Calculated properties

RuNi2Si6 in Immm, (001) surface, 17.5 Å film by r2SCAN (remark: doubtful: it includes the strain energy of another functional's geometry) => surface energy γ 1.8 J m⁻²
rock-salt TiN in Fm-3m, (110) surface, film thickness 10.4 Å by MEAM (force field) => surface energy γ 2.6 J m⁻²
ordered Ga0.25Al0.75P0.25As0.75 in Cm, (010) surface, film thickness 6.0 Å by r2SCAN (remark: doubtful: it includes the strain energy of another functional's geometry) => surface energy γ 0.9 J m⁻²
rock-salt NbC in Fm-3m, (001) surface, film thickness 4.5 Å by PBE => surface energy γ 1.5 J m⁻² [lab value: NbC (Fm-3m): mean surface energy 2.35 J/m²]
Co2Cu2Al in Imm2, (110) surface, film thickness 4.1 Å by PBEsol => surface energy γ 1.8 J m⁻²
TiGeO4 in Cmmm, (010) surface, film thickness 16.1 Å by PBEsol => surface energy γ 1.0 J m⁻²
Ta2Nb3CN4 in I4/mmm, (110) surface, 8.8 Å film by r2SCAN (remark: doubtful: it includes the strain energy of another functional's geometry) => surface energy γ 1.3 J m⁻²
ordered Sn0.5Si0.5O2 in Pmn2_1, (100) surface, film thickness 5.9 Å by CHGNet 0.3.0 (machine-learned potential) => surface energy γ 0.4 J m⁻²
PdRu3 in Pm-3m, (111) surface, film thickness 4.4 Å by PBEsol => surface energy γ 2.3 J m⁻²
RhPb2 in I4/mcm, (101) surface, film thickness 4.4 Å by PBEsol => surface energy γ 0.8 J m⁻²
rock-salt AgCl in Fm-3m, (001) surface, 8.4 Å film by PET-OMat-S (machine-learned potential) => surface energy γ 0.1 J m⁻²
SnSi5C6 in P31m, (10-10) surface, film thickness 14.3 Å by LDA => surface energy γ 2.8 J m⁻²
PdNiGe in Pmn2_1, (100) surface, film thickness 7.8 Å by MACE-MPA-0 (machine-learned potential) => surface energy γ 1.2 J m⁻²
CuSe2 in Pa-3, (001) surface, 12.1 Å film by PBEsol => surface energy γ 0.3 J m⁻²
MgSiO3 in C2/m, (100) surface, film thickness 15.5 Å by PBE (remark: doubtful: it includes the strain energy of another functional's geometry) => surface energy γ 0.8 J m⁻²
TlSe-type TlInTe2, (101) surface, film thickness 8.1 Å by LDA => surface energy γ 0.5 J m⁻²
NdRh2Si2 in I4/mmm, (100) surface, film thickness 6.0 Å by PBEsol => surface energy γ 2.0 J m⁻²
IrMoO5 in Amm2, (010) surface, film thickness 9.9 Å by PET-MAD-S 1.6 (machine-learned potential) => surface energy γ 0.9 J m⁻²
ordered CdS0.5Se0.5 in P3m1, (11-20) surface, film thickness 8.6 Å by revTPSS (remark: doubtful: it includes the strain energy of another functional's geometry) => surface energy γ 0.3 J m⁻²
LiNO2 in Imm2, (110) surface, film thickness 13.9 Å by PBEsol (remark: doubtful: it includes the strain energy of another functional's geometry) => surface energy γ 0.1 J m⁻²
PdZn in R-3m, (11-20) surface, film thickness 5.7 Å by PBEsol (remark: doubtful: it includes the strain energy of another functional's geometry) => surface energy γ 1.6 J m⁻²
cubic Li3Sb, (110) surface, film thickness 9.2 Å by PBE (remark: doubtful: it includes the strain energy of another functional's geometry) => surface energy γ 0.5 J m⁻²
CaF2-type CoSi2, (111) surface, film thickness 12.4 Å by SevenNet-0 (machine-learned potential) => surface energy γ 0.9 J m⁻²
ordered Mg0.5Cd0.5 in Pmma, (110) surface, film thickness 8.2 Å by PBEsol (remark: doubtful: it includes the strain energy of another functional's geometry) => surface energy γ 0.7 J m⁻²
FeSe in P6_3mc, (10-10) surface, film thickness 13.5 Å by PBE (remark: not the ground state) => surface energy γ -0.4 J m⁻²
CsCl-type CsAu in Pm-3m, (110) surface, 6.2 Å film by PET-OMAD-S (machine-learned potential) => surface energy γ 0.2 J m⁻²
HfZr2N3 in Immm, (001) surface, film thickness 4.9 Å by PBE => surface energy γ 2.6 J m⁻²
PdNi in P-6m2, (11-20) surface, film thickness 6.6 Å by r2SCAN (remark: doubtful: it includes the strain energy of another functional's geometry) => surface energy γ 1.6 J m⁻²
TaNbN in P3m1, (11-20) surface, film thickness 6.2 Å by rev-vdW-DF2 (remark: doubtful: it includes the strain energy of another functional's geometry) => surface energy γ 3.1 J m⁻²
NbWO4 in Cmmm, (100) surface, film thickness 7.0 Å by PBEsol => surface energy γ 1.5 J m⁻²
TlIn2P3 in P3m1, (11-20) surface, film thickness 4.2 Å by PBE (remark: doubtful: it includes the strain energy of another functional's geometry) => surface energy γ 0.4 J m⁻²
Ni3Fe in I4/mmm, (100) surface, film thickness 5.2 Å by EAM (force field) => surface energy γ 1.8 J m⁻²